the gas-phase dissociation ZrHF⁻ → ZrH + F⁻; ωB97M-V//ωB97X-D3(BJ) (remark: not checked against measurements; a ground state's spin is unsure); fragmentation energy at 0 K: 4.30 eV
removal of a neutral SH fragment from B(SH)2⁺ in vacuum to leave B(SH)⁺; ωB97M-V//ωB97X-D3(BJ) (remark: not checked against measurements); fragmentation energy at 0 K: 5.69 eV
gas-phase dissociation Zn(OH)(acac)⁺ → Zn(OH)⁺ + acac, acac: acetylacetonato; ωB97M-V//ωB97X-D3(BJ) (remark: not checked against measurements); fragmentation energy at 0 K: 4.16 eV
gas-phase dissociation FeH2(CO)4⁻ (rearranged) → FeH(CO)4⁻ + H; ωB97M-V//ωB97X-D3(BJ) (remark: not checked against measurements; far from the other functionals; the double hybrid and the other functionals disagree); fragmentation energy at 0 K: 0.89 eV
the gas-phase dissociation InCpMe⁻ (rearranged) → InMe⁻ + Cp; ωB97M-V//ωB97X-D3(BJ) (remark: not checked against measurements); fragmentation energy at 0 K: 2.86 eV
gas-phase dissociation AlMe2(OSiMe3)⁺ → AlMe(OSiMe3)⁺ (rearranged) + CH3; ωB97M-V//ωB97X-D3(BJ) (remark: not checked against measurements); fragmentation energy at 0 K: 0.71 eV
formation of the I⁺ fragment ion from gaseous MgI2⁺ by neutral loss of MgI; ωB97M-V//ωB97X-D3(BJ) (remark: not checked against measurements); fragmentation energy at 0 K: 4.09 eV
the gas-phase dissociation IrOCl4⁺ (rearranged) → IrOCl3 + Cl⁺; ωB97M-V//ωB97X-D3(BJ) (remark: not checked against measurements); fragmentation energy at 0 K: 4.25 eV
gas-phase dissociation AsH2(NEt2)⁻ → AsH2 + NEt2⁻; ωB97M-V//ωB97X-D3(BJ) (remark: not checked against measurements; the ion is at best metastable); fragmentation energy at 0 K: 0.89 eV
the gas-phase dissociation YCl3(CO)⁺ → YCl2(CO) + Cl⁺; ωB97M-V//ωB97X-D3(BJ) (remark: not checked against measurements); fragmentation energy at 0 K: 7.73 eV
the gas-phase dissociation GaMe2(dmae)⁺ → GaMe2 + dmae⁺ (rearranged), dmae: 2-dimethylaminoethoxo; ωB97M-V//ωB97X-D3(BJ) (remark: not checked against measurements); fragmentation energy at 0 K: 1.58 eV
gas-phase dissociation BMeCl2⁻ → BMeCl + Cl⁻; ωB97M-V//ωB97X-D3(BJ) (remark: not checked against measurements; the ion is at best metastable); fragmentation energy at 0 K: 1.65 eV